DFT results

Compound  Case  Method  Remark  Result
gas-phase DI channel e⁻ + RhCl2(OH) → 2e⁻ + RhCl(OH)⁺ + Cl  -  CCSD(T)//ωB97X-D3(BJ)  not checked against measurements; some of this molecule's thresholds have a large triples correction; a ground state's spin is unsure  Eth (thermochemical, 0 K) 12.06 eV
amorphous InGaZnO4 (cooled at 3 K/ps)  Ga atom (bonded to 4 O; 3.76 Å from the defect) at an O vacancy (charge 0; the missing O was bonded to 3 In; nearest metals In at 1.9 Å, In at 2.0 Å, In at 2.1 Å, Zn at 2.9 Å and Ga at 3.4 Å)  r²SCAN  such values missed their lab check; a learned potential made the glass  ⁷¹Ga quadrupole coupling constant (C_Q) -18.3 MHz; η (EFG) 0.60
aqueous Ge-Si scission with F⁻ as the etching species (Ge(SiH3)2F-SiH3 cluster for SiGe)  associative alternative to the lowest reaction path identified, at 1 M etchant with 3 more explicit waters  r²SCAN-D4/SMD//B3LYP-D4  this method missed its lab check; rough, as a constrained structure stands in for a saddle; ωB97M-V's barriers for Ge and SiGe are far above those from measured etch rates  free energy of activation ΔG_act (25 °C, max. rise from reactants or any prior minimum) 145.4 kJ mol⁻¹
clean W(110) surface  reaction [C4H10O3P]H* + HfCp(NMe2)3 → [C4H10O3P]Hf(C5H5)(NMe2)2* + HNMe2 (HfCp(NMe2)3 = (cyclopentadienyl)tris(dimethylamido)hafnium) at a full inhibitor layer of butylphosphonic acid (bound by BuPO3H2 → PC4H10O3* + ½ H2; 5.4 per nm²), less one molecule per cell,, 10 Pa gas pressure, 1.48 nm² cell  transition-state theory on optB88-vdW//r²SCAN+rVV10  not checked against measurements; a higher saddle may lie on the way; a product has no bond to the surface, and might desorb; an unconfirmed saddle; the reference layer relaxed to a lower form; the separated products may be too high; with estimated vibrations  lg(r_net / s⁻¹) per site, competing pathways excluded, T = 150 °C -13.1; lg(r_net / s⁻¹) per site, competing pathways excluded, T = 250 °C -12.0; lg(r_net / s⁻¹) per site, competing pathways excluded, T = 350 °C -11.2
dissociation of Ta(cyclo[CCHCHCHCH])* into Ta* and cyclo[CCHCHCHCH]* on the Si-terminated TaSi2(10-12) surface  -  harmonic transition-state theory on optB88-vdW//rev-vdW-DF2  the same calculation in rev-vdW-DF2 missed its lab check on barriers  log10 of the forward rate constant in s⁻¹ at 200 °C -17.7; log10 of the forward rate constant in s⁻¹ at 300 °C -12.2; log10 of the forward rate constant in s⁻¹ at 400 °C -8.3; base-10 logarithm of the per-site reverse rate constant in s⁻¹ at 300 °C and unit coverages 4.6
gas-phase reaction Hf(OEt)4 + H2S → Hf(OEt)3(SH) + EtOH  -  ωB97M-V//PBE0-D3(BJ)  not checked against measurements; the saddle lies below the separated products; the barrier from the reactants' complex may be much higher  enthalpy of activation at 298 K (one step, relative to separated reactants) 10.2 kJ mol⁻¹; single-step Gibbs energy of the transition state relative to separated reactants at 298 K and 1 bar 64 kJ mol⁻¹; single-step Gibbs energy of the transition state relative to separated reactants at 500 K and 1 bar 100 kJ mol⁻¹; single-step Gibbs energy of the transition state relative to separated reactants at 700 K and 1 bar 135 kJ mol⁻¹
4H-carborundum  point defect Mo_i, total magnetization (μB): 3 for q = +3, 2 for q = +2  HISS  the spin is unsure; such values missed their lab check  energy released on relaxing charge state +3 from the equilibrium geometry of charge state +2 to its own 0.37 eV; mean number of phonons emitted (Huang–Rhys factor) on relaxing in charge state +3 from the charge +2 geometry 6.2; effective harmonic phonon energy of the q = +3 potential energy curve in the +3/+2 configuration coordinate diagram 51 meV; energy released on relaxing charge state +2 from the equilibrium geometry of charge state +3 to its own 0.38 eV; mean number of phonons emitted (Huang–Rhys factor) on relaxing in charge state +2 from the charge +3 geometry 6.3; effective harmonic phonon energy of the q = +2 potential energy curve in the +3/+2 configuration coordinate diagram 52 meV
the gas-phase abstraction SiF4 + CH3 → SiF3 + CH3F  -  ωB97X-D3(BJ)  -  distance between the Si and F atoms of the reacting bond in the first reactant 1.57 Å; Mayer bond order of the reacting Si-F bond in the first reactant 1.20; Hirshfeld charge of Si in the first reactant 0.69 e
CF2 on unpassivated C54-TiSi2(001)  non-dissociative adsorption, θ = 0.64 nm⁻²  r²SCAN+rVV10  a lower site may have been missed; the thin slab distorts; the surface is metastable, as it has a lower form; at best metastable, as a reacted form is lower in r2SCAN+rVV10  net Bader charge of the adsorbate -1.74 e; adsorbate-induced work-function shift, Δφ 0.11 eV
β-Si3N4(0001) with surface densities of 6.0 nm⁻² for NH2 and 6.0 nm⁻² for NH  band of the scissor of CH2 bonded to C and N (mixed with the antisymmetric deformation of CH3 bonded to N; 2 modes per cell) at the reacting site after the step N-H* + Hf(NEtMe)4 → N-Hf(NEtMe)3* + HNEtMe, 1.5 nm² surface cell  rev-vdW-DF2  such values missed their lab check in r2SCAN+rVV10; the product may have lower forms  intensity-weighted ⟨ν̃_harm⟩ 1414 1/cm
Ir(111) clean surface  reaction WCl5 → WCl4* + Cl* (dissociative adsorption), 1.02 nm² supercell  rev-vdW-DF2//r²SCAN+rVV10  not checked against measurements  pre-reaction adsorption energy, negative when bound -3.22 eV; E_rxn (product vs. separated reactants) -3.31 eV
unsupported (011) nanosheet comprising 8 cationic layers of m-ZrO2 (P21/c)  uncapped, biaxial strain: +3%  one-shot HSE06 on r²SCAN+rVV10 orbitals and geometries  not checked against measurements; the k-mesh can miss a band edge  electron affinity E_vac − EC (bulk EC, avg. of both faces) 1.58 eV
wurtzite AlN with Zn on 25% of the cation sites and V on 12.5% of the cation sites  stress-free, one quasi-random Al30Zn12V6N48 cell  r²SCAN+rVV10  -  CN_eff(Al) 3.9; average bond length of Al 1.887 Å; CN_eff(V) 3.9; average bond length of V 1.823 Å; CN_eff(Zn) 3.8; average bond length of Zn 2.002 Å
Se-substitutional Ru in freestanding ML 2H-WSe2  -  rev-vdW-DF2  a lower bound, as the guest's own compounds aren't counted; not checked against measurements  E^f[D^0] at the W-rich limit, with hcp Ru as the Ru reservoir 3.96 eV; E^f[D^0] at the Se-rich limit, with hcp Ru as the Ru reservoir 4.70 eV
Pd (palladium)  -  rev-vdW-DF2  -  nearest-neighbor Pd-Pd distance 2.769 Å
isolated system of one neutral chromium atom and one neutral yttrium atom  head-on approach along the lowest potential curve found, at the stated c.m. energy  scalar-relativistic ωB97M-V  not checked against measurements  turning-point distance for a collision energy of 1 eV 1.920 Å; turning-point distance for a collision energy of 3 eV 1.710 Å; turning-point distance for a collision energy of 10 eV 1.492 Å; turning-point distance for a collision energy of 30 eV 1.270 Å; turning-point distance for a collision energy of 100 eV 1.022 Å; turning-point distance for a collision energy of 300 eV 0.804 Å